{"formula": "AuGe2La5", "sg": "I4/mcm", "case": "gold-197 Mössbauer spectra", "xc": "r²SCAN", "gold quadrupole splitting Δ [mm/s]": 3.57, "EFG Vzz (Au) [×10²¹ V/m²]": 33.7, "ηQ(Au)": 0.00}
{"formula": "Cu5Au2Al2", "sg": "C2/m", "case": "197Au Mössbauer spectrum", "xc": "r²SCAN", "gold quadrupole splitting Δ [mm/s]": -1.20, "EFG Vzz (Au) [×10²¹ V/m²]": -11.1, "ηQ(Au)": 0.32}
{"formula": "Cu2Ir2Zn5", "sg": "P-1", "case": "iridium-193 Mössbauer spectra", "xc": "r²SCAN", "iridium quadrupole splitting Δ [mm/s]": -1.31, "EFG Vzz (Ir) [×10²¹ V/m²]": -7.43, "ηQ(Ir)": 0.95}
{"formula": "Fr5IrO6", "sg": "C2/m", "case": "iridium-193 Mössbauer spectra", "xc": "r²SCAN", "iridium quadrupole splitting Δ [mm/s]": -1.50, "EFG Vzz (Ir) [×10²¹ V/m²]": -9.09, "ηQ(Ir)": 0.67}
{"formula": "AgAuBa2Mg", "sg": "P4/nmm", "case": "gold-197 Mössbauer spectra", "xc": "r²SCAN", "gold quadrupole splitting Δ [mm/s]": 0.34, "EFG Vzz (Au) [×10²¹ V/m²]": 3.17, "ηQ(Au)": 0.00}
{"formula": "BiIrSb", "sg": "P2_1/c", "case": "iridium-193 Mössbauer spectra", "xc": "r²SCAN", "iridium quadrupole splitting Δ [mm/s]": 2.65, "EFG Vzz (Ir) [×10²¹ V/m²]": 16.4, "ηQ(Ir)": 0.56}
{"formula": "CsIrRhSb2", "sg": "I-4m2", "case": "iridium-193 Mössbauer spectra", "xc": "r2SCAN+rVV10", "iridium quadrupole splitting Δ [mm/s]": 1.65, "EFG Vzz (Ir) [×10²¹ V/m²]": 10.7, "ηQ(Ir)": 0.00}
{"formula": "NaAuNpSe3", "sg": "Cmcm", "case": "197Au Mössbauer spectrum", "xc": "r2SCAN+rVV10", "gold quadrupole splitting Δ [mm/s]": -1.12, "EFG Vzz (Au) [×10²¹ V/m²]": -10.3, "ηQ(Au)": 0.33}
{"formula": "AuC2GeTi4", "sg": "P-6m2", "case": "gold-197 Mössbauer spectra", "xc": "r²SCAN", "gold quadrupole splitting Δ [mm/s]": -3.76, "EFG Vzz (Au) [×10²¹ V/m²]": -35.5, "ηQ(Au)": 0.00}
{"formula": "Co4IrSc5", "sg": "P4/mmm", "case": "iridium-193 Mössbauer spectra", "xc": "r²SCAN", "iridium quadrupole splitting Δ [mm/s]": -0.83, "EFG Vzz (Ir) [×10²¹ V/m²]": -5.38, "ηQ(Ir)": 0.00}
{"formula": "Ir4P2SnSr", "sg": "P4/mmm", "case": "iridium-193 Mössbauer spectra", "xc": "r²SCAN", "iridium quadrupole splitting Δ [mm/s]": 3.51, "EFG Vzz (Ir) [×10²¹ V/m²]": 21.7, "ηQ(Ir)": 0.55}
{"formula": "As2IrSc6", "sg": "P-62m", "case": "iridium-193 Mössbauer spectra", "xc": "r²SCAN", "iridium quadrupole splitting Δ [mm/s]": 3.23, "EFG Vzz (Ir) [×10²¹ V/m²]": 20.9, "ηQ(Ir)": 0.00}